{"compound": "Pca21-phase ZrO2 doped with 6.25% Gd and 3.12% Ti (cation-site basis) and containing 1.56% compensating O vacancies (O-site basis)", "system": "zero stress, one Zr29Gd2TiO63 special quasirandom structure (SQS)", "method": "r2SCAN+rVV10", "average dynamical charge of Gd, Born (transverse) [e]": 4.09, "average dynamical charge of Zr, Born (transverse) [e]": 5.36, "average dynamical charge of Ti, Born (transverse) [e]": 4.94, "average dynamical charge of O, Born (transverse) [e]": -2.68}
{"compound": "gadolinium-doped Hf0.5Zr0.5O2, monoclinic P21/c polymorph, 12.5% cation-site substitution, 3.12% of O sites vacant as compensation", "system": "zero stress, one Hf14Zr14Gd4O62 special quasirandom structure (SQS)", "method": "r2SCAN+rVV10", "average dynamical charge of Gd, Born (transverse) [e]": 3.99, "average dynamical charge of Hf, Born (transverse) [e]": 5.12, "average dynamical charge of Zr, Born (transverse) [e]": 5.19, "average dynamical charge of O, Born (transverse) [e]": -2.59}
{"compound": "Gd-doped tetragonal (P42/nmc) HfO2 with Gd on 6.25% of cation sites and compensating vacancies on 1.56% of O sites", "system": "on a (111) polar-phase template at +2% epitaxial strain, in its own energetically favored orientation, one Hf30Gd2O63 quasirandom configuration", "method": "r2SCAN+rVV10", "remark": "the tetragonal cell is distorted, and is tetragonal only on average", "average dynamical charge of Gd, Born (transverse) [e]": 4.00, "average dynamical charge of Hf, Born (transverse) [e]": 5.17, "average dynamical charge of O, Born (transverse) [e]": -2.59}
{"compound": "P21/c-phase ZrO2 with 12.5% of cation sites Gd, 6.25% of cation sites Ti and 3.12% of O sites vacant to compensate charge", "system": "zero stress, one Zr26Gd4Ti2O62 special quasirandom structure (SQS)", "method": "r2SCAN+rVV10", "average dynamical charge of Gd, Born (transverse) [e]": 4.06, "average dynamical charge of Zr, Born (transverse) [e]": 5.25, "average dynamical charge of Ti, Born (transverse) [e]": 4.89, "average dynamical charge of O, Born (transverse) [e]": -2.62}
{"compound": "Gd-doped polar orthorhombic ZrO2 (Pca2₁) with Gd on 6.25% of cation sites and charge-compensating vacancies on 1.56% of O sites", "system": "(111) thin film under +1% biaxial strain, one quasirandom Zr30Gd2O63 supercell", "method": "r2SCAN+rVV10", "average dynamical charge of Gd, Born (transverse) [e]": 4.05, "average dynamical charge of Zr, Born (transverse) [e]": 5.35, "average dynamical charge of O, Born (transverse) [e]": -2.67}
{"compound": "Gd-doped tetragonal (P42/nmc) HfO2 with Gd on 12.5% of cation sites and compensating vacancies on 3.12% of O sites", "system": "on a (111) polar-phase template at -2% epitaxial strain, in its own energetically favored orientation, one Hf28Gd4O62 quasirandom configuration", "method": "r2SCAN+rVV10", "remark": "the tetragonal cell is distorted, and is tetragonal only on average", "average dynamical charge of Gd, Born (transverse) [e]": 4.02, "average dynamical charge of Hf, Born (transverse) [e]": 5.21, "average dynamical charge of O, Born (transverse) [e]": -2.61}
{"compound": "Gd-doped polar orthorhombic Hf0.5Zr0.5O2 (Pca2₁) with Gd on 6.25% of cation sites and charge-compensating vacancies on 1.56% of O sites", "system": "(001) thin film under +3% biaxial strain, one quasirandom Hf15Zr15Gd2O63 supercell", "method": "r2SCAN+rVV10", "average dynamical charge of Gd, Born (transverse) [e]": 3.99, "average dynamical charge of Hf, Born (transverse) [e]": 5.22, "average dynamical charge of Zr, Born (transverse) [e]": 5.28, "average dynamical charge of O, Born (transverse) [e]": -2.63}
{"compound": "tetragonal (P42/nmc) Hf0.5Zr0.5O2 with Gd on 3.12% of the cation sites and F on 1.56% of the anion sites", "system": "stress-free, one quasi-random Zr16Hf15GdO63F cell", "method": "r2SCAN+rVV10", "average dynamical charge of Gd, Born (transverse) [e]": 4.05, "average dynamical charge of Hf, Born (transverse) [e]": 5.30, "average dynamical charge of Zr, Born (transverse) [e]": 5.39, "average dynamical charge of O, Born (transverse) [e]": -2.67, "average dynamical charge of F, Born (transverse) [e]": -1.64}
{"compound": "Gd-doped tetragonal (P42/nmc) ZrO2 with Gd on 18.8% of cation sites and compensating vacancies on 4.69% of O sites", "system": "zero stress, one Zr26Gd6O61 special quasirandom structure (SQS)", "method": "r2SCAN+rVV10", "remark": "the tetragonal cell is distorted, and is tetragonal only on average; nearer to cubic than to tetragonal", "average dynamical charge of Gd, Born (transverse) [e]": 4.04, "average dynamical charge of Zr, Born (transverse) [e]": 5.37, "average dynamical charge of O, Born (transverse) [e]": -2.69}
{"compound": "tetragonal Hf0.5Zr0.5O2 in P42/nmc with Gd at 12.5% and Ce at 6.25% of the cation sites and O vacancies at 3.12% of the O sites for charge neutrality", "system": "zero stress, one Hf13Zr13Gd4Ce2O62 special quasirandom structure (SQS)", "method": "r2SCAN+rVV10", "remark": "the tetragonal cell is distorted, and is tetragonal only on average; nearer to cubic than to tetragonal", "average dynamical charge of Gd, Born (transverse) [e]": 4.07, "average dynamical charge of Hf, Born (transverse) [e]": 5.26, "average dynamical charge of Zr, Born (transverse) [e]": 5.38, "average dynamical charge of Ce, Born (transverse) [e]": 5.26, "average dynamical charge of O, Born (transverse) [e]": -2.66}
{"compound": "tetragonal (P42/nmc) HfO2 with Gd on 12.5% of the cation sites, Si on 6.25% of the cation sites and compensating vacancies on 3.12% of the O sites", "system": "stress-free, one quasi-random Hf26Gd4Si2O62 cell", "method": "r2SCAN+rVV10", "remark": "the tetragonal cell is distorted, and is tetragonal only on average", "average dynamical charge of Gd, Born (transverse) [e]": 4.00, "average dynamical charge of Hf, Born (transverse) [e]": 5.17, "average dynamical charge of Si, Born (transverse) [e]": 3.76, "average dynamical charge of O, Born (transverse) [e]": -2.55}
{"compound": "P21/c-phase ZrO2 with 6.25% of cation sites Gd, 3.12% of cation sites Ce and 1.56% of O sites vacant to compensate charge", "system": "zero stress, one Zr29Gd2CeO63 special quasirandom structure (SQS)", "method": "r2SCAN+rVV10", "average dynamical charge of Gd, Born (transverse) [e]": 4.02, "average dynamical charge of Zr, Born (transverse) [e]": 5.29, "average dynamical charge of Ce, Born (transverse) [e]": 5.47, "average dynamical charge of O, Born (transverse) [e]": -2.65}